Simulation summary

With DFT (PBE), we obtain for MnPt2Ni9 (space group P-3m1) a density of states within about 0.4 eV of the Fermi level of 1.312 states/eV per atom, a spin polarisation near the Fermi level of -34.49 % and a largest spin moment on one atom of 3.254 μB.
With DFT (PBE), we obtain for monoclinic ordered Sn0.25Ge0.75 (space group Cm, No. 8) ([001], [100] shear strain component = +3%) a density of states within about 0.4 eV of the Fermi level of 0.109 states/eV per atom, an energy relative to the unstrained cell of 2.317 meV/atom and a shear stress of 0.878 GPa.
With DFT-LDA, we obtain for monoclinic ZrTi2SnTe8 (space group C2/m, No. 12) (-2.25% [010] uniaxial strain) a density of states within about 0.4 eV of the Fermi level of 0.514 states/eV per atom.
Calculations on rhombohedral Ti8C5 (space group R-3m, No. 166) with revPBE yield a density of states within about 0.4 eV of the Fermi level of 0.504 states/eV per atom.
Calculations on monoclinic In4Sb2STe8 (space group C2/m, No. 12) with DFT (r2SCAN) (remark: doubtful) yield a density of states within about 0.4 eV of the Fermi level of 0.116 states/eV per atom.
Calculations on tetragonal VO2 (vanadium dioxide) (space group I4/mmm, No. 139) (biaxially strained by -1% in the (100) plane) with DFT (r2SCAN) yield a density of states within about 0.4 eV of the Fermi level of 0.314 states/eV per atom, a spin polarisation near the Fermi level of 97.49 %, a largest spin moment on one atom of 1.047 μB, an energy relative to the unstrained cell of 0.464 meV/atom and a mean in-plane stress, positive in tension of -0.298 GPa.
Calculations on monoclinic WSiC2 (space group Cm, No. 8) with DFT (PBE) yield a density of states within about 0.4 eV of the Fermi level of 0.339 states/eV per atom.
Calculations on RuCoZr2Si8 (space group P2/m) (at 2.5 GPa) with DFT (PBEsol) yield a density of states within about 0.4 eV of the Fermi level of 0.353 states/eV per atom.
Calculations on Ir5Co3Al8 (space group Amm2) (+1% biaxial strain in the (100) plane) with DFT-LDA yield a density of states within about 0.4 eV of the Fermi level of 0.309 states/eV per atom, an energy relative to the unstrained cell of 2.907 meV/atom and a mean in-plane stress, positive in tension of 3.764 GPa.
With SCAN, we obtain for trigonal B6NP3Sb2 (space group P3m1, No. 156) a density of states within about 0.4 eV of the Fermi level of 0.047 states/eV per atom.
Calculations on monoclinic Mg10TlIn (space group C2, No. 5) (biaxially strained by -3.6% in the (001) plane) with LDA (VWN) yield a density of states within about 0.4 eV of the Fermi level of 0.387 states/eV per atom.
Calculations on tetragonal GeCO4 (space group P4/nbm, No. 125) with DFT (PBE) (remark: doubtful: the average over energy may be far from the value at the Fermi level itself, and can even change the other way) yield a density of states within about 0.4 eV of the Fermi level of 0.425 states/eV per atom.
Calculations on trigonal Zr4Nb2C3N3 (space group P-3m1, No. 164) (+1.2% [11-20] uniaxial strain) with DFT (PBE) yield a density of states within about 0.4 eV of the Fermi level of 0.294 states/eV per atom.
Calculations on orthorhombic Ir3CuAl12 (space group Pmm2, No. 25) with r2SCAN+rVV10 yield a density of states within about 0.4 eV of the Fermi level of 0.223 states/eV per atom.
Calculations on orthorhombic NbW3S8 (space group Pmm2, No. 25) ([100], [001] shear strain component = +1.5%) with GFN1-xTB (tight binding) yield a density of states within about 0.4 eV of the Fermi level of 0.310 states/eV per atom, an energy relative to the unstrained cell of 0.788 meV/atom and a shear stress of 0.995 GPa.
With DFT (PBEsol), we obtain for hexagonal Ge3As4 (space group P6_3, No. 173) a density of states within about 0.4 eV of the Fermi level of 0.153 states/eV per atom and an energy relative to the P63/m structure of -27.93 meV/atom.
With DFT (PBEsol), we obtain for trigonal MoSiC2 (space group P3m1, No. 156) (biaxially strained by +4.5% in the (11-20) plane) a density of states within about 0.4 eV of the Fermi level of 0.475 states/eV per atom, an energy relative to the unstrained cell of 57.93 meV/atom and a mean in-plane stress, positive in tension of 18.17 GPa.
With DFT (PBE), we obtain for TaSSe (space group P-3m1) (P-3m1 order with 10% unlike pairs) (remark: doubtful) a density of states within about 0.4 eV of the Fermi level of 0.640 states/eV per atom.
With DFT (PBE), we obtain for tetragonal Be12Ta (space group I4/mmm, No. 139) (biaxially strained by +4.5% in the (100) plane) a density of states within about 0.4 eV of the Fermi level of 0.191 states/eV per atom.
With DFT (r2SCAN), we obtain for orthorhombic Os2B3C (space group Pmn2_1, No. 31) (external pressure of 8 GPa) a density of states within about 0.4 eV of the Fermi level of 0.342 states/eV per atom.
With DFT-LDA, we obtain for orthorhombic Hf3Ti2NbN6 (space group Amm2, No. 38) ([001], [010] shear strain component = +3.38%) a density of states within about 0.4 eV of the Fermi level of 0.350 states/eV per atom.
Calculations on Nb7Co6 μ phase (biaxially strained by +1.5% in the (0001) plane) with DFT (PBE) yield a density of states within about 0.4 eV of the Fermi level of 1.123 states/eV per atom, an energy relative to the unstrained cell of 6.429 meV/atom and a mean in-plane stress, positive in tension of 5.215 GPa.
Calculations on hexagonal MgCo6P4 (space group P-6m2, No. 187) (+2% [0001] uniaxial strain, lateral dimensions fixed) with DFT-LDA yield a density of states within about 0.4 eV of the Fermi level of 0.602 states/eV per atom.
Calculations on trigonal NbMo3S7Se (space group P3m1, No. 156) with rSCAN (remark: doubtful) yield a density of states within about 0.4 eV of the Fermi level of 0.184 states/eV per atom.